{"formula": "[Ir(NH3)3(H2O)3]³⁺(aq)", "case": "octahedrally coordinated, singlet spin state", "xc": "B3LYP-D4/C-PCM with no outer waters", "maximum harmonic frequency ω_max [1/cm]": 3771}
{"formula": "[Co(C2H3N3)(OH)(H2O)4]²⁺(aq)", "case": "octahedral, singlet, ligand bound by 1 ring N, protonated at ring N; ligand, in any protonation state: 1,2,4-triazole", "xc": "B3LYP-D4/C-PCM with no outer waters", "maximum harmonic frequency ω_max [1/cm]": 3791}
{"formula": "[ZrCl2(OH)3(H2O)]− in water", "case": "octahedrally coordinated, singlet spin state", "xc": "B3LYP-D4/C-PCM with no outer waters", "maximum harmonic frequency ω_max [1/cm]": 3834}
{"formula": "[Fe(H3SiO4)(H2O)5]²⁺(aq)", "case": "octahedral, sextet, ligand bound by 1 O, protonated at O ×3; ligand, in any protonation state: silicate", "xc": "B3LYP-D4/C-PCM with no outer waters", "maximum harmonic frequency ω_max [1/cm]": 3810}
{"formula": "[CoF3(OH)]²⁻(aq)", "case": "tetrahedral, quartet", "xc": "B3LYP-D4/C-PCM with no outer waters", "maximum harmonic frequency ω_max [1/cm]": 3804}
{"formula": "[Ca(C4H4O6)(H2O)5] in water", "case": "dodecahedral, singlet, ligand bound by 2 alcohol OH and 1 carboxyl O, protonated at coordinated alcohol O ×2; ligand, in any protonation state: L-tartrate", "xc": "B3LYP-D4/C-PCM with no outer waters", "maximum harmonic frequency ω_max [1/cm]": 3852}
{"formula": "[Cu(C2H4NO2)(OH)]− in water", "case": "linear, singlet, ligand bound by 1 amine N; ligand, in any protonation state: glycinate", "xc": "B3LYP-D4/C-PCM with no outer waters", "maximum harmonic frequency ω_max [1/cm]": 3808}
{"formula": "[MoO2(HPO4)(OH)(H2O)2]− in water", "case": "distorted octahedral, singlet, ligand bound by 1 phosphoryl O, protonated at phosphoryl O; ligand, in any protonation state: phosphate", "xc": "B3LYP-D4/C-PCM with no outer waters", "maximum harmonic frequency ω_max [1/cm]": 3802}
{"formula": "aqueous [Mo(NH3)(H2O)5]³⁺", "case": "octahedral, quartet", "xc": "B3LYP-D4/C-PCM with no outer waters", "maximum harmonic frequency ω_max [1/cm]": 3792}
{"formula": "[In(C2H8N2)2(H2O)2]³⁺(aq)", "case": "octahedral, singlet, ligand bound by 4 amine N; ligand, in any protonation state: ethylenediamine", "xc": "B3LYP-D4/C-PCM with no outer waters", "maximum harmonic frequency ω_max [1/cm]": 3806}
{"formula": "[Ta(NO2)(OH)4(H2O)] in water", "case": "distorted octahedral, singlet, ligand bound by 1 O; ligand, in any protonation state: nitrite", "xc": "B3LYP-D4/C-PCM with no outer waters", "maximum harmonic frequency ω_max [1/cm]": 3819}
{"formula": "aqueous [SeO3]²⁻", "case": "trigonal pyramidal, singlet", "xc": "B3LYP-D4/C-PCM with no outer waters", "maximum harmonic frequency ω_max [1/cm]": 755}
{"formula": "[Mg(C3H2O4)(H2O)4] in water", "case": "octahedral, singlet, ligand bound by 2 carboxyl O; ligand, in any protonation state: malonate", "xc": "B3LYP-D4/C-PCM with no outer waters", "maximum harmonic frequency ω_max [1/cm]": 3843}
{"formula": "aqueous [Mn(NH3)(OH)(H2O)4]⁺", "case": "octahedral, sextet", "xc": "B3LYP-D4/C-PCM with no outer waters", "maximum harmonic frequency ω_max [1/cm]": 3836}
{"formula": "aqueous [Pt(OH)4(H2O)2]", "case": "octahedral, singlet", "xc": "B3LYP-D4/C-PCM with no outer waters", "maximum harmonic frequency ω_max [1/cm]": 3777}
{"formula": "[Si(H3SiO4)(OH)3] in water", "case": "tetrahedral, singlet, ligand bound by 1 O, protonated at O ×3; ligand, in any protonation state: silicate", "xc": "B3LYP-D4/C-PCM with no outer waters", "maximum harmonic frequency ω_max [1/cm]": 3816}